SevenNet-l3i5 (machine-learned potential) predicts that a neutral gallium interstitial (Gaᵢ) in SrGa₂B₂O₇ (Cmcm) (relative to the pure elements, supercell of 48 atoms) has an energy of formation of 3.10 eV.
PBEsol predicts that a neutral vacant iridium site (VIr) in RuIr₃O₈ (R-3) (relative to the pure elements, supercell of 24 atoms) has an energy of formation of 2.88 eV.
PBEsol gives a neutral vacant nickel site (VNi) in PtPdNi₄ (F-43m) (relative to the pure elements, supercell of 24 atoms) an energy of formation of 0.74 eV.
SevenNet-l3i5 (machine-learned potential) gives the Fe₂Pt₃ (010) surface (Fdd2) (9.7-Å-thick slab) (remark: doubtful: the cells may differ in a second way, such as a distortion that only some of them made, so their differences needn't come from the stated change) an E_surf of 1.99 J/m².
HISS predicts that the (010) surface of Ga3AlSeTe5 (Cm) (4.1 Å film) has an E_vac − E_CBM of 3.62 eV.
PBEsol predicts that Al2Ga4AsP5 (P1) has an average volume per atom of 20.6 Å^3/atom.
LDA gives La2SiGe (P21/m) a density of states N(E) averaged over approximately EF ± 0.4 eV of 0.832 states/eV per atom.
r2SCAN predicts that a neutral nitrogen interstitial (Nᵢ) in ordered Sc₀.₂In₀.₈N (Cm) (supercell of 30 atoms) has a total spin moment ms of the cell of 1 Bohr magnetons and a max. atomic spin moment ms of 0.308 Bohr magnetons.
BEEF-vdW predicts that HfTaSe₂Te₂ (P2/m) has a density of states N(E) averaged over approximately EF ± 0.4 eV of 0.433 states/eV per atom.
PBEsol predicts that tellurium at the iodine position (TeI) (next to 4 K and 2 Na) in ordered K₀.₆Na₀.₄I (Immm) (on 1 of 15 sublattice sites) has a total spin moment ms of the cell of 1 Bohr magnetons and a max. atomic spin moment ms of 0.535 Bohr magnetons.
HSE06 predicts that nickel at the vanadium position (Ni_V) (site 1 of 3) in pentavanadium octasulfide (C2/m) (on 1 of 10 sublattice sites) (remark: doubtful: it includes the strain energy of another functional's geometry) has a substitutional energy of 2.22 eV.
r2SCAN0 gives manganese at the chromium position (MnCr) in chromium oxide trifluoride (P4₁) (on 1 of 8 sublattice sites) a computed largest eigenvalue gap in the neighborhood of the Fermi level of 4.290 eV, a computed energy gap between occupied and unoccupied states of 4.290 eV, a total spin moment ms of the cell of 9 Bohr magnetons and a max. atomic spin moment ms of 2.668 Bohr magnetons.